Compound; Space group; System; Functional; Remark; Result
a-Si3N4 slab terminated by NH2 (4.3 nm⁻²) and NH (4.3 nm⁻²); -; "reaction [C4H11O3Si]* + Mo(CO)6 → [C4H11O3Si]Mo(CO)5* + CO at a full inhibitor layer of butyltrihydroxysilane (bound by Si(nBu)(OH)3 + NH2* → SiC4H11O3* + NH3; 3.4 per nm²), in-plane cell area 1.16 nm²"; HSE06-D3(BJ)//r²SCAN+rVV10; "not checked against measurements; its edge-sharing tetrahedra may be unusually reactive; one patch of a glass that a learned potential made; the separated products may be too high; the slab has a lower form"; net reaction energy with reactants and products at infinite separation 1.21 eV
the gas-phase reaction TiCp(OiPr)3 → TiCpH(OiPr)2 + Me2CO; -; -; PBE0-D3(BJ); not checked against measurements; "Δ‡H at 298 K (one step) 202.0 kJ/mol; entropy of activation at 298 K and 1 bar (one step) -14 J/(mol K)"
Si; Fd-3m; in tension along [221], other stresses relaxed; PBEsol; -; "true tensile stress σ at ε = 15% 17.6 GPa; true tensile stress σ at ε = 17.5% 18.5 GPa; true tensile stress σ at ε = 18.6% 18.7 GPa; true tensile stress σ at ε = 20% 18.7 GPa; true tensile stress σ at ε = 21.2% 18.6 GPa; true tensile stress σ at ε = 22.5% 17.6 GPa"
W(110) (clean surface); -; "reaction MoOF4 → MoOF3* + F* at a full inhibitor layer of acetic acid (bound by AcOH → C2H3O2* + ½ H2; 7.4 per nm²), in-plane cell area 1.48 nm²"; optB88-vdW//r²SCAN+rVV10; "not checked against measurements; the inhibitors move aside, over an unknown barrier"; ΔE, separated reactants → adsorbed products -0.65 eV
amorphous HfO2 with 6.7 OH per nm²; -; "reaction O-[C3H9Si]* + Hf(NEtMe)4 → O-Hf(NEtMe)3* + [C3H9Si]NEtMe (Hf(NEtMe)4 = tetrakis(ethylmethylamido)hafnium) at a full inhibitor layer of (dimethylamino)trimethylsilane (bound by SiMe3(NMe2) + H* → SiC3H9* + C2H7N; 2.5 per nm²), less one molecule per cell,, 1.19 nm² cell, gas at 10 Pa"; transition-state theory on ωB97M-V//r²SCAN+rVV10; "not checked against measurements; crowded by its periodic images; one patch of a glass that a learned potential made; other bonds change too; with estimated vibrations"; "log₁₀ of the net reaction rate per surface site (s⁻¹) at 150 °C, side reactions ignored -8.6; log₁₀ of the net reaction rate per surface site (s⁻¹) at 250 °C, side reactions ignored -8.6; log₁₀ of the net reaction rate per surface site (s⁻¹) at 350 °C, side reactions ignored -8.6"
the gas-phase dissociative ionization e⁻ + MoCp(CO)2(NO) → Mo(CO)2(NO) + Cp⁺ + 2 e⁻; -; -; r²SCAN-D4//ωB97X-D3(BJ); "not checked against measurements; the double hybrid and the other functionals disagree"; thermochemical onset at 0 K 13.01 eV
amorphous SiO2 with 4.1 OH per 100 Å² of surface; -; "reaction O-[C3H9Si]* + Ta(NMe2)5 → O-Ta(NMe2)4* + [C3H9Si]NMe2 (Ta(NMe2)5 = pentakis(dimethylamido)tantalum) at a full inhibitor layer of (dimethylamino)trimethylsilane (bound by SiMe3(NMe2) + H* → SiC3H9* + C2H7N; 2.8 per nm²), less one molecule per cell,, 1.45 nm² slab cell, gas phase at 10 Pa"; transition-state theory on optB88-vdW//r²SCAN+rVV10; "not checked against measurements; a higher saddle may lie on the way; one patch of a glass that a learned potential made; the slab has a lower form; with estimated vibrations"; "log₁₀ of the net reaction rate per surface site (s⁻¹) at 150 °C, side reactions ignored -29.5; log₁₀ of the net reaction rate per surface site (s⁻¹) at 250 °C, side reactions ignored -24.8; log₁₀ of the net reaction rate per surface site (s⁻¹) at 350 °C, side reactions ignored -21.5"
zinc-blende GeSi; F-43m; Ca on Si's site, ordered model, neutral, Ca relaxed off the site, 1e20 defects/cm³; r²SCAN + T-matrix and Boltzmann transport; "this method missed its lab check; rough, as its electronic state depends on the k-points; the real, disordered material conducts heat much less well; rough, as an atom is too loosely held to be harmonic; sensitive to a small gap between the defect's levels"; "κL (300 K, defect mass perturbation only) 123 W/m·K; phonon thermal conductivity at 300 K with defect-induced force-constant changes but no mass difference 29.1 W/m·K"
cubic Ag; Fm-3m, no. 225; jump of one solute Zn atom into a neighboring Ag vacancy, jump distance 2.9 Å, fractional displacement (0, 0.5, 0.5); r2SCAN; not checked against measurements; migration energy Em 0.36 eV
I loss from SiClI2* to give SiClI* and I* on the Si-terminated (10-11) facet of hexagonal-phase MoSi2; -; -; r²SCAN+rVV10//rev-vdW-DF2; "the same calculation in rev-vdW-DF2 missed its lab check; the surface itself rearranges"; intrinsic activation energy of the surface step, from the adsorbed reactant 0.11 eV
bare Ru(0001); -; "reaction AlMe3 → C3H8Al* + H* (by C-H scission; AlMe3 = trimethylaluminium) at a full inhibitor layer of butanethiol (bound by BuSH → C4H9S* + ½ H2; 5.7 per nm²), less one molecule per cell,, 1.57 nm² cell, gas at 10 Pa"; transition-state theory on r²SCAN+rVV10; "not checked against measurements; from a constrained structure, not a true saddle; other bonds change too; the top may be a constrained point on the way into the layer; with estimated vibrations"; log10 of the rate constant of the reverse reaction in s⁻¹ at 250 °C -1.3
AlN(10-10) surface with each top-layer Al capped by one NH2 and each top-layer N by one H; -; "band of the Al-N stretch of NH2 bonded to Al (mixed with the motion of the slab's own bonds; one mode per cell) at the reacting site after the step N-H* + SiMe3(NMe2) → N-SiMe3* + HNMe2, 0.9 nm² per periodic cell"; r²SCAN+rVV10; "not checked against measurements; the product may have lower forms"; out-of-plane IR intensity per cell 21 km/mol
4H-SiC; -; N-O pair (N_i–O_i), 4H polytype, charge +1, on the C site with 4 Si at 1.89 Å, atom: Si with 1 N at 1.63 Å, 1 O at 1.73 Å and 2 C at 1.78 Å, 1.6 Å from the defect; r²SCAN ΔSCF; "such values missed their lab check; the frozen core may make Si's shifts 10 to 20% too large"; "Si 2p BE shift referenced to the same crystallographic site in the pristine host 0.93 eV; ΔEB(Si 2p) relative to the perfect-crystal Si site average 0.95 eV; initial-state Si 2p binding-energy shift with respect to the corresponding site in the pristine crystal 0.66 eV; final-state contribution to the Si 2p core-level shift relative to the same site in the perfect crystal 0.27 eV"
MoO2Cl2* → MoO2Cl* + Cl* on Mo(111); -; -; RPBE//rev-vdW-DF2; "the barrier may be too low, as DFT didn't follow the whole path; it probably has a faster way to split; the top lies below the separated reactants or products"; "intrinsic activation energy of the surface step, from the adsorbed reactant -0.01 eV; ETS relative to the gas-phase reactant -4.27 eV"
a-InGaZnO4 (cooling rate 3 K/ps); -; "O atom (bonded to 3 In and 1 Zn; 3.82 Å from the defect) at interstitial H (charge -1; as a hydroxyl; nearest metals In at 2.5 Å, Zn at 2.6 Å, In at 2.6 Å, Ga at 2.8 Å and Zn at 2.8 Å)"; r2SCAN; "not checked against measurements; a learned potential made the glass; it may ionize in a larger cell; metals trap two of the electrons, and in HSE06 such forms are almost never as stable as charge +1; without the cell's charged background, about 0.2 eV higher per unit of positive charge; with the core hole its sign may differ"; "initial-state chemical shift of the O 1s binding energy from its mean in the defect-free film -0.35 eV; ΔEB(O 1s, initial state) with respect to the same site in the defect-free cell -0.24 eV"
bixbyite In2O3; Ia-3, no. 206; Be substitutional on In (BeIn), In site with 6 O ligands, mean bond length 2.19 Å, net spin moment 2 μB when the charge is +1 and 1 μB when it is 0; r2SCAN; "the same atoms are lower as another defect; the host also self-traps holes; from an extrapolated curve; such barriers missed their lab check, and real ones can be far lower"; "classical thermal barrier for hole capture from the 1D configuration-coordinate model, starting charge state 0 0.05 eV; Marcus barrier for hole capture in charge state 0 0.05 eV"
In-Ga-Zn oxide (amorphous, 2:3:1 metal atomic ratio); -; "O atom (bonded to 2 In, 1 Ga and 1 Zn; 3.08 Å from the defect) at interstitial H (charge +1; as a hydroxyl; nearest metals Ga at 2.4 Å, Ga at 2.7 Å, In at 2.7 Å, Zn at 2.8 Å and Ga at 2.9 Å)"; r2SCAN; "not checked against measurements; a learned potential made the glass; without the cell's charged background, about 0.2 eV higher per unit of positive charge; with the core hole its sign may differ"; "initial-state chemical shift of the O 1s binding energy from its mean in the defect-free film 0.54 eV; ΔEB(O 1s, initial state) with respect to the same site in the defect-free cell -0.01 eV"
bond scission in a free TiF4(CO) molecule to form TiF4 and CO; -; -; PBE0-D3(BJ)//ωB97X-D3(BJ); not checked against measurements; energy required to break the bond at T = 0 K 0.13 eV
Cu(111) (clean surface); -; "reaction [C4H10N]* + HfCl4 → Cl* + [C4H10N]HfCl3 at a full inhibitor layer of butylamine (bound by BuNH2 → C4H10N* + ½ H2; 6.1 per nm²), less one molecule per cell,, 1.48 nm² slab cell, gas phase at 10 Pa"; transition-state theory on r²SCAN+rVV10; "not checked against measurements; from a constrained structure, not a true saddle; the top may be a constrained point on the way into the layer; with estimated vibrations"; "log₁₀ of the net reaction rate per surface site (s⁻¹) at 150 °C, side reactions ignored -1.8; log₁₀ of the net reaction rate per surface site (s⁻¹) at 250 °C, side reactions ignored -1.4; log₁₀ of the net reaction rate per surface site (s⁻¹) at 350 °C, side reactions ignored -1.2"
gaseous MgH2; -; name: magnesium dihydride; CCSD(T)//ωB97X-D3(BJ); "not checked against measurements; the ion is at best metastable"; "adiabatic electron affinity (AEA) 0.09 eV; vertical detachment energy of the anion 0.58 eV"
Ruddlesden-Popper Sr2TiO4 with 2 Ba for Sr in 4 formula units; -; lowest arrangement found, stress-free, space group Pmma, the ideal Ruddlesden-Popper cell's axes a ≤ b; r²SCAN+rVV10; this method missed its lab check; "soft-mode frequency (E ∥ a) 105 1/cm; soft-mode frequency (E ∥ b) 105 1/cm; frequency of the c-polarised soft phonon 211 1/cm; fraction of the a-axis ionic permittivity due to the soft mode 0.28; soft-mode dielectric strength normalised to the sum over all polar phonons (E ∥ b) 0.28; soft-mode fraction of the ionic dielectric constant along c 0.37"
gaseous CClBr3; -; name: tribromochloromethane; r²SCAN-D4//ωB97X-D3(BJ); this method's mean absolute error is over its lab check's limit; vertical IP 9.85 eV
P at the [1-10]-tilt Σ11 (113) symmetric grain boundary in fcc Ir; -; solute in place of Ir, solute density per area 1.17 nm⁻²; r2SCAN; -; "smallest distance between an phosphorus atom and any iridium atom 2.37 angstrom; q_Bader(P solute) 0.17 e; increase in normal expansion over the pure, solute-free grain boundary -0.02 angstrom"
In-Ga-Zn oxide (amorphous, 3:1:2 metal atomic ratio); -; "Zn atom (neighbours O at 1.90, 1.99 and 2.09 Å; H at 1.65 Å; nearest metal Zn at 2.77 Å; 1.65 Å from the defect) at an O vacancy holding one H (charge +1; as H on metal; the missing O was bonded to 1 In, 1 Ga and 2 Zn; nearest metals Zn at 2.0 Å, Zn at 2.0 Å, In at 2.5 Å, Ga at 2.9 Å and Ga at 3.2 Å)"; HSE06 ΔSCF on r²SCAN geometries; "not checked against measurements; a learned potential made the glass; without the cell's charged background, about 0.2 eV higher per unit of positive charge"; Zn 2p BE shift vs. mean Zn BE of the defect-free film 0.21 eV